first intermediate in the aqueous cleavage of the Ge-O bond of GeF3-OSi(OH)3 (a cluster model of a silicate of Ge) by HF, 3 further explicit waters, etchant at 1 mol/L, associative path; at this point: adduct by B3LYP-D4/C-PCM -> interatomic distance r(Ge-O) for the bond to the departing group 1.757 angstrom
first transition state in the aqueous cleavage of the Ge-O bond of Ge(OH)3-OSiH3 (a cluster model of SiGe's oxide) by OH⁻, 1 further explicit water, etchant at 1 mol/L, associative path; at this point: Ge-O forms and 2 H transfers by B3LYP-D4/C-PCM -> interatomic distance r(Ge-O) for the bond to the departing group 1.809 angstrom, imaginary frequency magnitude 144 cm^-1, length of the forming Ge–O bond 2.412 angstrom, attack angle relative to the bond to the leaving group 175 deg